{"formula": "the gas-phase ion-pair formation e⁻ + Pt(vtms)(CO)2 → Pt(CO)2⁻ + SiMe3(vinyl)⁺ + e⁻", "case": "vtms: vinyltrimethylsilane", "xc": "ωB97M-V//ωB97X-D3(BJ)", "remark": "not checked against measurements", "thermochemical threshold energy at 0 K [eV]": 9.56}
{"formula": "Nb solute at the (112̄2)[11̄00] symmetrical tilt grain boundary in hcp Ru", "case": "substituting on the most compressed Ru site, one solute atom per 0.95 nm²", "xc": "r2SCAN meta-GGA", "remark": "this method missed its lab check", "segregation energy from a substitutional site in bulk Ru (negative if bound) [eV]": -0.04}
{"formula": "interstitial N at the coincidence interface of tetragonal MoSi2(110) with TiN(001)", "case": "one solute atom per 1.06 nm², matched at 6:12 surface cells, rotated by 1.7°, TiN strained by 2.7% and -3.8%", "xc": "r2SCAN meta-GGA", "remark": "not checked against measurements; an idealized interface, with no sites tried inside the TiN", "segregation energy from an interstitial site in bulk MoSi2 (negative if bound) (most stable site) [eV]": -3.94}
{"formula": "oxidative addition Ru(CH₂CHCH₂)₂(g) + CH₃OH(g) → RuH(CH₂CHCH₂)₂(CH₃O)(g)", "xc": "transition-state theory with Eckart tunneling on r2SCAN-D4//ωB97X-D3(BJ)", "remark": "the same calculation in ωB97M-V missed its lab check on rates; may be far slower at low pressure", "log10 of the rate constant in cm³ molecule⁻¹ s⁻¹ (100 °C, high-pressure limit)": -15.1, "log10 of the rate constant in cm³ molecule⁻¹ s⁻¹ (200 °C, high-pressure limit)": -15.0, "log10 of the rate constant in cm³ molecule⁻¹ s⁻¹ (300 °C, high-pressure limit)": -14.9, "log10 of the rate constant in cm³ molecule⁻¹ s⁻¹ (400 °C, high-pressure limit)": -14.8}
{"formula": "amorphous multicomponent oxide with In, Ga and Zn cations in a mole ratio of 1:3:6", "case": "Zn atom (with a share of the trapped electrons; neighbours O at 1.94, 1.94 and 2.37 Å; nearest metal Ga at 2.36 Å; 1.82 Å from the defect) at an O vacancy with one H 4.0 Å away (charge -1; as H on metal; the missing O was bonded to 2 Ga and 2 Zn; the metals nearest to the vacant site are Ga at 1.3 Å, Zn at 1.8 Å, Zn at 2.0 Å, Zn at 3.1 Å and Ga at 3.6 Å)", "xc": "r2SCAN meta-GGA", "remark": "a learned potential made the glass; metals trap two of the electrons, and in HSE06 such forms are almost never as stable as charge +1; includes a lasting rearrangement of the glass", "gain of s electrons in the atom's sphere (relative to the same atom without the defect)": 0.08}
{"formula": "gaseous ZnH(iPr)", "case": "name: hydrido(isopropyl)zinc", "xc": "G0W0@ωB97X-D3(BJ)//ωB97X-D3(BJ)", "binding energy of occupied level 1 (counted from the highest, with levels of like energy grouped) [eV]": 9.1}
{"formula": "YAG (yttrium aluminium garnet)", "case": "substitutional Nb impurity at the Al site (Nb_Al), on the 16a site with 6 O neighbours at a mean 1.92 Å", "xc": "DD-RSH-CAM", "distance from the Nb atom to its nearest neighbour, O (charge -1) [Å]": 2.19, "displacement of the Nb atom from the lattice site (charge -1) [Å]": 0.02, "distance from the Nb atom to its nearest neighbour, O (charge -2) [Å]": 2.15, "displacement of the Nb atom from the lattice site (charge -2) [Å]": 0.23}
{"formula": "wurtzite GaN with Be on 25% of the cation sites and Hf on 25% of the cation sites", "case": "stress-free, one quasi-random Ga24Be12Hf12N48 cell", "xc": "HSE06 on r2SCAN+rVV10 geometries", "remark": "this method missed its lab check", "computed band gap (counting any defect levels) [eV]": 3.30}
{"formula": "MgZn7Se8", "sg": "F-43m", "case": "Al on Zn's site, an ordered alloy, on the 24g site with 4 Se neighbours at a mean 2.46 Å", "xc": "HSE06 hybrid DFT", "remark": "this method missed its lab check", "highest stable charge [e]": 1, "lowest stable charge [e]": 0.00}
{"formula": "TaN (tantalum(III) nitride)", "sg": "P6̄2m", "case": "vacancy-mediated migration of Cd, on Ta's site, paired with a vacancy of Ta", "xc": "r2SCAN meta-GGA", "remark": "this method missed its lab check; may not be converged with the cell's size", "activation energy of diffusion at a fixed vacancy concentration [eV]": 4.41}
{"formula": "alpha-aluminium oxide", "sg": "R3̄c", "case": "substitutional N impurity at the O site neighboring a Cu interstitial (N_O–Cuᵢ), charge +1, spin 1/2, about C1 symmetry, nucleus: O with 4 Al at 1.91 to 2.08 Å and 1 Cu at 1.96 Å, 1.96 Å from the atom with the most spin", "xc": "PBEsol on HSE06 geometries", "isotropic ¹⁷O hyperfine coupling a [MHz]": -26.8, "axial ¹⁷O hyperfine coupling b (A∥ = a + 2b) [MHz]": -11.3, "quadrupole coupling eQVzz/h of ¹⁷O [MHz]": 2.14, "net spin on the atom (in its Voronoi cell) [electrons]": 0.063}
{"formula": "Hf(NH)Br₄ on the mixed hafnium/nitrogen-terminated HfN (100) surface", "xc": "rev-vdW-DF2", "shortest bond from adsorbate Hf to surface N [Å]": 2.34, "shortest bond from adsorbate Hf to surface Hf [Å]": 3.20, "shortest bond from adsorbate Br to surface Hf [Å]": 2.70, "shortest bond from adsorbate N to surface Hf [Å]": 2.07, "longest Hf-Br bond length within the adsorbate [Å]": 2.88, "Hf-N bond length within the adsorbate [Å]": 1.99}
{"formula": "bare (101̄0) face of GaN", "case": "S atom (bonded to H and C, and to Ga of the surface) of intact adsorbed EtSH, coverage 1.01 per nm²", "xc": "PBEsol ΔSCF on r2SCAN+rVV10 geometries", "remark": "its lab check passed, but had no case like this; at best metastable, as a reacted form is lower", "core-level S 2p3/2 binding energy (from the vacuum level of the adsorbate-free surface, calibrated to one measured line) [eV]": 169.37}
{"formula": "V_O near the SiO₂/Si₀.₅Ge₀.₅(001) interface, Si₀.₅Ge₀.₅ strained to Si", "case": "2.0 Å into the amorphous SiO2 from interface 1, total charge 0, reaction: Si-Si + HF → Si-F + H-Si", "xc": "HISS", "remark": "one path at one site in one model; an end point may not be fully relaxed; the path dips below its end; the products have a lower arrangement; not checked against measurements", "reaction energy (final less initial state) [eV]": -0.75}
{"formula": "gallium zinc oxide (amorphous, 1 Ga per 5 Zn)", "case": "O atom (of a hydroxyl; neighbours Ga at 1.85 Å (which has 4 O), Zn at 1.93 Å (4 O); H at 1.012 Å; 1.01 Å from the defect) at interstitial H (charge -1; as a hydroxyl; nearest metals Ga at 2.2 Å, Ga at 2.5 Å, Zn at 2.6 Å, Zn at 2.6 Å and Zn at 2.9 Å)", "xc": "LAK ΔSCF on r2SCAN geometries", "remark": "a learned potential made the glass; it may ionize in a larger cell; metals trap two of the electrons, and in HSE06 such forms are almost never as stable as charge +1; without the cell's charged background, about 0.2 eV higher per unit of positive charge", "core-level O 1s binding-energy shift (relative to its element's mean in the defect-free film) [eV]": 1.24}
{"formula": "gallium zinc oxide (amorphous, 2 Ga per 1 Zn)", "case": "Zn atom (bonded to 4 O; 3.48 Å from the defect) at an O vacancy holding one H (charge -1; as H on metal; the missing O was bonded to 3 Ga; nearest metals Ga at 1.2 Å, Ga at 1.8 Å, Ga at 2.8 Å, Ga at 2.9 Å and Zn at 3.5 Å)", "xc": "LAK on r2SCAN geometries", "remark": "such values missed their lab check; a learned potential made the glass; metals trap two of the electrons", "quadrupole coupling C_Q of ⁶⁷Zn [MHz]": 24.3}